{"compound": "Li2NbO6Ta", "space_group": "R3", "method": "PBE", "largest normal-mode wavenumber at the simulation cell's Brillouin-zone center [1/cm]": 870.9, "mixing enthalpy with respect to R3c LiTaO3 and R3c LiNbO3 [meV atom⁻¹]": 2.263}
{"compound": "BrINbO", "space_group": "C2", "system": "free-standing 2D crystal, 1-layer-thick film", "method": "LDA", "calculated lowest direct bandgap [eV]": 0.756}